According to r²SCAN+U, Ni3PdO6 in R3 has a root-mean-square displacement of Ni along one axis at 298 K of 0.058 angstrom, a root-mean-square displacement of Pd along one axis at 298 K of 0.049 angstrom and a root-mean-square displacement of O along one axis at 298 K of 0.067 angstrom. At the r²SCAN+rVV10 level, BaAu2SiS4 in I222 shows a root-mean-square displacement of Ba along one axis at 298 K of 0.143 angstrom, a root-mean-square displacement of Au along one axis at 298 K of 0.133 angstrom, a root-mean-square displacement of Si along one axis at 298 K of 0.110 angstrom and a root-mean-square displacement of S along one axis at 298 K of 0.126 angstrom. According to r2SCAN, AgCuF4 in P2_1/c has a root-mean-square displacement of Ag along one axis at 298 K of 0.105 angstrom, a root-mean-square displacement of Cu along one axis at 298 K of 0.096 angstrom and a root-mean-square displacement of F along one axis at 298 K of 0.130 angstrom. At the r2SCAN level, Ag2CdSiSe2S2 in C2 shows a root-mean-square displacement of Ag along one axis at 298 K of 0.209 angstrom, a root-mean-square displacement of Cd along one axis at 298 K of 0.150 angstrom, a root-mean-square displacement of Si along one axis at 298 K of 0.105 angstrom, a root-mean-square displacement of Se along one axis at 298 K of 0.139 angstrom and a root-mean-square displacement of S along one axis at 298 K of 0.131 angstrom. At the r²SCAN+rVV10 level, Cs2Pt3Se4 in Fmmm shows a root-mean-square displacement of Cs along one axis at 298 K of 0.153 angstrom, a root-mean-square displacement of Pt along one axis at 298 K of 0.122 angstrom and a root-mean-square displacement of Se along one axis at 298 K of 0.129 angstrom. At the r2SCAN level, MnAlCr2Se6 in R3 shows a root-mean-square displacement of Mn along one axis at 298 K of 0.091 angstrom, a root-mean-square displacement of Al along one axis at 298 K of 0.099 angstrom, a root-mean-square displacement of Cr along one axis at 298 K of 0.083 angstrom and a root-mean-square displacement of Se along one axis at 298 K of 0.088 angstrom. According to r²SCAN+U, KNiP3O9 in R3 has a root-mean-square displacement of K along one axis at 298 K of 0.135 angstrom, a root-mean-square displacement of Ni along one axis at 298 K of 0.077 angstrom, a root-mean-square displacement of P along one axis at 298 K of 0.080 angstrom and a root-mean-square displacement of O along one axis at 298 K of 0.101 angstrom. At the r²SCAN+rVV10 level, AsP3 in Pm shows a root-mean-square displacement of As along one axis at 298 K of 0.086 angstrom and a root-mean-square displacement of P along one axis at 298 K of 0.093 angstrom. At the r2SCAN level, Cu2Sc2Ge4O13 in P21/m shows a root-mean-square displacement of Cu along one axis at 298 K of 0.096 angstrom, a root-mean-square displacement of Sc along one axis at 298 K of 0.071 angstrom, a root-mean-square displacement of Ge along one axis at 298 K of 0.072 angstrom and a root-mean-square displacement of O along one axis at 298 K of 0.098 angstrom. At the r²SCAN+U level, MnInGaO4 in Imma shows a root-mean-square displacement of Mn along one axis at 298 K of 0.078 angstrom, a root-mean-square displacement of In along one axis at 298 K of 0.066 angstrom, a root-mean-square displacement of Ga along one axis at 298 K of 0.064 angstrom and a root-mean-square displacement of O along one axis at 298 K of 0.075 angstrom. At the r²SCAN+rVV10 level, C6O3N6 in P63/m shows a root-mean-square displacement of C along one axis at 298 K of 0.159 angstrom, a root-mean-square displacement of O along one axis at 298 K of 0.176 angstrom and a root-mean-square displacement of N along one axis at 298 K of 0.187 angstrom. According to r²SCAN+U, SrNi2TeO6 in R3 has a root-mean-square displacement of Sr along one axis at 298 K of 0.083 angstrom, a root-mean-square displacement of Ni along one axis at 298 K of 0.072 angstrom, a root-mean-square displacement of Te along one axis at 298 K of 0.056 angstrom and a root-mean-square displacement of O along one axis at 298 K of 0.081 angstrom. At the r²SCAN+rVV10 level, Ag2CdGeTe3Se in Cm shows a root-mean-square displacement of Ag along one axis at 298 K of 0.207 angstrom, a root-mean-square displacement of Cd along one axis at 298 K of 0.165 angstrom, a root-mean-square displacement of Ge along one axis at 298 K of 0.119 angstrom, a root-mean-square displacement of Te along one axis at 298 K of 0.149 angstrom and a root-mean-square displacement of Se along one axis at 298 K of 0.140 angstrom. At the r²SCAN+rVV10 level, Mg2MnSe3 in Imm2 shows a root-mean-square displacement of Mg along one axis at 298 K of 0.129 angstrom, a root-mean-square displacement of Mn along one axis at 298 K of 0.129 angstrom and a root-mean-square displacement of Se along one axis at 298 K of 0.121 angstrom. At the r2SCAN level, AgZnPS4 in I-4 shows a root-mean-square displacement of Ag along one axis at 298 K of 0.155 angstrom, a root-mean-square displacement of Zn along one axis at 298 K of 0.118 angstrom, a root-mean-square displacement of P along one axis at 298 K of 0.096 angstrom and a root-mean-square displacement of S along one axis at 298 K of 0.118 angstrom. At the r²SCAN+rVV10 level, InPSe3S in P1 shows a root-mean-square displacement of In along one axis at 298 K of 0.120 angstrom, a root-mean-square displacement of P along one axis at 298 K of 0.106 angstrom, a root-mean-square displacement of Se along one axis at 298 K of 0.128 angstrom and a root-mean-square displacement of S along one axis at 298 K of 0.128 angstrom. At the r²SCAN+rVV10 level, Ni2WSe4 in I-42m shows a root-mean-square displacement of Ni along one axis at 298 K of 0.131 angstrom, a root-mean-square displacement of W along one axis at 298 K of 0.097 angstrom and a root-mean-square displacement of Se along one axis at 298 K of 0.124 angstrom. At the r²SCAN+rVV10 level, CsSmSiS4 in P212121 shows a root-mean-square displacement of Cs along one axis at 298 K of 0.162 angstrom, a root-mean-square displacement of Sm along one axis at 298 K of 0.103 angstrom, a root-mean-square displacement of Si along one axis at 298 K of 0.101 angstrom and a root-mean-square displacement of S along one axis at 298 K of 0.113 angstrom. According to r²SCAN+U, LaNiTeO6 in C2 has a root-mean-square displacement of La along one axis at 298 K of 0.079 angstrom, a root-mean-square displacement of Ni along one axis at 298 K of 0.066 angstrom, a root-mean-square displacement of Te along one axis at 298 K of 0.062 angstrom and a root-mean-square displacement of O along one axis at 298 K of 0.088 angstrom. At the r²SCAN+rVV10 level, Ba2BiInS5 in Cmc2_1 shows a root-mean-square displacement of Ba along one axis at 298 K of 0.105 angstrom, a root-mean-square displacement of Bi along one axis at 298 K of 0.103 angstrom, a root-mean-square displacement of In along one axis at 298 K of 0.106 angstrom and a root-mean-square displacement of S along one axis at 298 K of 0.107 angstrom. According to r²SCAN+rVV10, GaPSe3S in P1 has a root-mean-square displacement of Ga along one axis at 298 K of 0.107 angstrom, a root-mean-square displacement of P along one axis at 298 K of 0.096 angstrom, a root-mean-square displacement of Se along one axis at 298 K of 0.116 angstrom and a root-mean-square displacement of S along one axis at 298 K of 0.116 angstrom. At the r²SCAN+rVV10 level, ZnIn2Te2Se2 in C2 shows a root-mean-square displacement of Zn along one axis at 298 K of 0.130 angstrom, a root-mean-square displacement of In along one axis at 298 K of 0.123 angstrom, a root-mean-square displacement of Te along one axis at 298 K of 0.117 angstrom and a root-mean-square displacement of Se along one axis at 298 K of 0.120 angstrom. According to r2SCAN, Ag2GaBS4 in I-4 has a root-mean-square displacement of Ag along one axis at 298 K of 0.153 angstrom, a root-mean-square displacement of Ga along one axis at 298 K of 0.096 angstrom, a root-mean-square displacement of B along one axis at 298 K of 0.093 angstrom and a root-mean-square displacement of S along one axis at 298 K of 0.102 angstrom. At the r²SCAN+rVV10 level, Ba2InGaSe5 in Cmc2_1 shows a root-mean-square displacement of Ba along one axis at 298 K of 0.114 angstrom, a root-mean-square displacement of In along one axis at 298 K of 0.127 angstrom, a root-mean-square displacement of Ga along one axis at 298 K of 0.114 angstrom and a root-mean-square displacement of Se along one axis at 298 K of 0.119 angstrom. According to r2SCAN, AuGeSiP3 in Cm has a root-mean-square displacement of Au along one axis at 298 K of 0.116 angstrom, a root-mean-square displacement of Ge along one axis at 298 K of 0.084 angstrom, a root-mean-square displacement of Si along one axis at 298 K of 0.083 angstrom and a root-mean-square displacement of P along one axis at 298 K of 0.086 angstrom. At the r²SCAN+U level, K3Fe2O4 in Fdd2 shows a root-mean-square displacement of K along one axis at 298 K of 0.130 angstrom, a root-mean-square displacement of Fe along one axis at 298 K of 0.084 angstrom and a root-mean-square displacement of O along one axis at 298 K of 0.107 angstrom. According to r2SCAN, CuZnGaSe3 in Cm has a root-mean-square displacement of Cu along one axis at 298 K of 0.128 angstrom, a root-mean-square displacement of Zn along one axis at 298 K of 0.114 angstrom, a root-mean-square displacement of Ga along one axis at 298 K of 0.100 angstrom and a root-mean-square displacement of Se along one axis at 298 K of 0.097 angstrom. At the r2SCAN level, lanthanum hydroxide carbonate (La(CO3)(OH)) in P2_12_12_1 shows a root-mean-square displacement of La along one axis at 298 K of 0.079 angstrom, a root-mean-square displacement of H along one axis at 298 K of 0.184 angstrom, a root-mean-square displacement of C along one axis at 298 K of 0.086 angstrom and a root-mean-square displacement of O along one axis at 298 K of 0.109 angstrom. According to r²SCAN+rVV10, BiInSe2 in R3m has a root-mean-square displacement of Bi along one axis at 298 K of 0.113 angstrom, a root-mean-square displacement of In along one axis at 298 K of 0.155 angstrom and a root-mean-square displacement of Se along one axis at 298 K of 0.112 angstrom. At the r²SCAN+rVV10 level, CdZnTe2 in Cm shows a root-mean-square displacement of Cd along one axis at 298 K of 0.149 angstrom, a root-mean-square displacement of Zn along one axis at 298 K of 0.137 angstrom and a root-mean-square displacement of Te along one axis at 298 K of 0.123 angstrom. According to r²SCAN+rVV10, Zn2Sn2As3P in C2 has a root-mean-square displacement of Zn along one axis at 298 K of 0.108 angstrom, a root-mean-square displacement of Sn along one axis at 298 K of 0.094 angstrom, a root-mean-square displacement of As along one axis at 298 K of 0.093 angstrom and a root-mean-square displacement of P along one axis at 298 K of 0.092 angstrom. According to r²SCAN+rVV10, CdIn4As4S in R3m has a root-mean-square displacement of Cd along one axis at 298 K of 0.133 angstrom, a root-mean-square displacement of In along one axis at 298 K of 0.119 angstrom, a root-mean-square displacement of As along one axis at 298 K of 0.112 angstrom and a root-mean-square displacement of S along one axis at 298 K of 0.115 angstrom.